Computed values

Task: estimate the HSE06 result for the (110) facet of PbCO$_{2}$Cl [C2/m, no. 12] (4.1 Å film).
Answer: ionisation energy 7.7 eV

Task: estimate the LDA result for nitrogen-site carbon in Ti$_{3}$Ga$_{2}$N [P4$_{1}$32, no. 213] (1 in 4).
Answer: DOS near E$_{F}$ (about ±0.4 eV) 0.757 states/eV per atom

Task: estimate the r2SCAN result for Sb substituting for P (site 2 of 3) in Ga4NP3 [R3m] (1 in 12).
Answer: length of lattice vector a 3.737 Å, lattice parameter c 36.66 Å, average distance from the impurity site to the 4 nearest atoms 2.513 Å and relative change in volume per atom 2.689 %

Task: estimate the PET-OMAD-S (machine-learned potential) result for ordered Ir$_{4}$CuAl$_{2.5}$Ga$_{0.5}$ [Amm2, no. 38].
Answer: Voigt–Reuss–Hill shear modulus 102.7 GPa, Young's modulus E in the Hill approximation 267.8 GPa, maximum zone-centre phonon frequency ω$_{max}$ of the modelled cell 376.6 cm-1, E$_{mix}$ (ref. Ir$_{4}$CuGa$_{3}$ and Ir$_{4}$CuAl$_{3}$, both I4/mmm) 1.727 meV per atom, Poisson's ratio (Voigt–Reuss–Hill average) 0.304 and speed of sound (longitudinal, polycrystalline) 4.983 km s⁻¹